DFT results

According to HSE, a slab cut parallel to the (010) plane of Rb2AgNbS4 (film thickness ~14 Å) has a calculated band gap of 2.6 eV.
At the DFT-LDA level, the Li_i (q = 0) defect in Cs2LiBi (space group #63) (32-atom cell, chemical potentials of the pure elements) (remark: doubtful: it includes the strain energy of another functional's geometry) shows a formation energy of 0.6 eV.